We ran B2GP-PLYP-D3(BJ)//ωB97X-D3(BJ) on the reaction HfO2(g) → HfO(g) + O(g) (remark: not checked against measurements) and found that its D_0 is 5.44 eV.
We ran r²SCAN-D4//ωB97X-D3(BJ) on the gas-phase dissociative electron attachment e⁻ + SiMe(OMe) → SiMe⁻ + OCH3 (remark: not checked against measurements) and found that its 0 K thermochemical limit for the reaction is 3.46 eV.
We ran ωB97M-V//ωB97X-D3(BJ) on gaseous V(OiPr)3 (name: triisopropoxovanadium) (remark: the singlet is spin-contaminated, so the true gap may differ much) and found that its singlet–triplet electronic energy gap (E_S − E_T) is 0.25 eV.
When a single Cu atom adsorbed on a pseudomorphic Pd single layer on Cu(100) is calculated with RPBE (remark: not checked against measurements; the adatom is partly embedded, or the surface buckles under it; probably depends on the cell's size; the added element's arrangement is assumed), the exchange-mechanism migration barrier of the adatom at the surface is 1.021 eV.
When the oxygen recoil atom in disilicon dinitride oxide (Si2N2O) (sinoite phase, lattice parameters c < b < a, knock-on atom bound to 2 Si, supercell of 200 atoms at 0 K, launched with 13.1 eV roughly 3° from [0-10] and 100° from head-on toward a bonded neighbour, single run) is calculated with r²SCAN molecular dynamics, the instantaneous KE of the primary recoil (t = 28.56 fs) is 1.22 eV, the instantaneous KE of the primary recoil (t = 41.89 fs) is 0.86 eV, the instantaneous KE of the primary recoil (t = 61.75 fs) is 0.35 eV, the instantaneous KE of the primary recoil (t = 93.11 fs) is 0.16 eV, the instantaneous KE of the primary recoil (t = 141.5 fs) is 0.28 eV and the instantaneous KE of the primary recoil (t = 208.17 fs) is 0.24 eV.
We ran PBE0-D3(BJ)//ωB97X-D3(BJ) on the product-side complex along the gas-phase abstraction path from ReCl5 + SiH3 to ReCl4 + SiH3Cl (spin multiplicity 4) (remark: not checked against measurements; strong spin-orbit coupling is left out) and found that its ΔH(298 K) relative to separated reactants is -226.0 kJ mol⁻¹.
We ran r²SCAN + Boltzmann transport with a constant mean free path on Pb5Rh4 (Fmmm, orthorhombic) (r²SCAN geometry, a < b < c setting) (remark: this method missed its lab check) and found that its 295 K Hall concentration (unsigned, from the mean Hall coefficient) is 1.83 ×10²² cm⁻³ and its 295 K Hall mobility per nm of MFP is 1.28 cm² V⁻¹ s⁻¹.
We ran DFT-r2SCAN on the 30° Shockley partial in InAs (F-43m) (Burgers vector 1/6⟨112⟩, line along ⟨110⟩, glide plane (111), core structure: glide set, with its core atoms paired along the line, dipole array with cores 21 Å apart) (remark: not checked against measurements; the cell has little or no gap, so it may not be converged) and found that its shortest In-As bond length at the In core is 2.60 Å, its length of the most extended indium–arsenic bond at the indium core is 2.74 Å and its length of the In-In bond at the In dislocation core is 2.81 Å.
When the product complex of the gas-phase ligand exchange InCp + Al(CH3)3 → In(CH3) + Al(CH3)2Cp (singlet) is calculated with ωB97X-D3(BJ), the S − S(separated reactants) at 298 K and 1 bar is -166.9 J/(mol K), the indium–carbon interatomic distance for the additional bond joining the reactants is 2.61 Å, the order of the additional indium-carbon bond between the two reacting species from Mayer analysis is 0.32 and the sum of Hirshfeld charges on the atoms of the first reactant is 0.17 e.
We ran DFT-r2SCAN on an O atom (bonded to 3 In and 1 Ga at 1.94 to 2.46 Å) in amorphous InGaZnO_x (In/Ga/Zn molar ratio 1/2/1) (melt-quench model no. 4, without defects) (remark: such values missed their lab check; a learned potential made the glass) and found that its ¹⁷O quadrupolar coupling constant C_Q is 2.64 MHz and its η_Q is 0.63.
When a surface Co atom (bonded to 7 Si, and to N of the adsorbate; 1.3 Å below the adsorbate-free surface's top heavy atom) beside intact adsorbed NO on pristine CoSi2(111) terminated by a complete Si–Co–Si triple layer (adsorbate coverage of 0.91 per nm²) is calculated with PBEsol ΔSCF on r²SCAN+rVV10 geometries (remark: its lab check passed, but had no case like this), the Co 2p3/2 chemical shift referenced to the substrate's own Co 2p3/2 line is 0.05 eV.
When the reaction SiH3(NiPr2) → SiH2(NiPr2)* + H* (SiH3(NiPr2) = (diisopropylamino)silane) at a full inhibitor layer of (dimethylamino)trimethylsilane (bound by SiMe3(NMe2) → SiC5H14N* + ½ H2; 2.0 per nm²), less one molecule per cell, on clean molybdenum (110) surface (at a gas pressure of 10 Pa, in a 1.54 nm² simulation cell) is calculated with transition-state theory on rev-vdW-DF2//r²SCAN+rVV10 (remark: not checked against measurements; an upper limit; with estimated vibrations), the log10 γ (γ = reaction probability per collision) at 250 °C is 0.0.
We ran r²SCAN ΔSCF on HSE06 geometries on a Hf atom (bonded to 6 O at 2.00 to 2.18 Å; 2.5 Å from the defect's centre; 1.6 Å into the monoclinic HfO2 from the interface) at an O vacancy (charge 0; 0.2 Å into the monoclinic HfO2 from the interface) in a stack of amorphous SiO2 with a monoclinic HfO2(001) overlayer (remark: atoms' shifts narrowly missed their lab check; one small model of the interface; the frozen core made Hf's shifts 21% too large in test molecules) and found that its XPS binding-energy shift of Hf 4f from the same atom's defect-free value is -0.34 eV.
We ran transition-state theory on optB88-vdW//r²SCAN+rVV10 on the reaction O-H* + Ru(PhEt)(Et-chd) → O-Ru(Et-chd)(PhEt·H)* (Ru(PhEt)(Et-chd) = (1-ethyl-1,4-cyclohexadiene)(ethylbenzene)ruthenium) on monoclinic ZrO2(-111), hydroxylated (4.5 bridging OH per nm²) (at a gas pressure of 10 Pa, in a 1.33 nm² simulation cell) (remark: r2SCAN+rVV10 missed its lab check on sticking probabilities; a higher saddle may lie on the way; a lower path may exist; with estimated vibrations) and found that its log10 of the rate constant from the adsorbed state in s⁻¹ at 250 °C is -7.5.
When the recoil ejection of SiH3 from the surface of Si(110), with one H on each top Si atom, then modified (added H: 4.8 per nm²) (T = 0 K, supercell area 1.25 nm², one trajectory following a 4.104 eV outward normal recoil of the whole SiH3 species, with its Si atom 0.97 Å deeper than the topmost atom and 1 Si–Si bond to the surface) is calculated with r²SCAN molecular dynamics, the m(SiH3) within the atomic spheres at t = 11.73 fs is 0.00 μB, the m(SiH3) within the atomic spheres at t = 21.92 fs is 0.00 μB, the m(SiH3) within the atomic spheres at t = 37.24 fs is 0.00 μB, the m(SiH3) within the atomic spheres at t = 55.31 fs is 0.00 μB and the m(SiH3) within the atomic spheres at t = 79.51 fs is 0.25 μB.
We ran transition-state theory on r²SCAN+rVV10 on the reaction Si-N + CH3OH → Si-OCH3 + H-N of one molecule with one Si-N bond in hydrogenated amorphous silicon carbonitride (SiCN:H) with 39% H (modelled as Si36N22C28H54) (at one 1.77 Å bond picked as typical, with the attacked Si bonded to 1 N and 3 C, and the leaving N to 3 Si at angles of 113° and 119° to the bond) (remark: not checked against measurements; the glass is a bond-switching model; may be several orders of magnitude too high; no tunnelling or back reaction) and found that its log10 of the reaction rate constant k in s⁻¹ at 25 °C, starting from the molecular precursor state beside the bond is -19.9 and its log10 per-bond rate (s⁻¹, equilibrated with 1 bar of gas, 25 °C) is -22.4.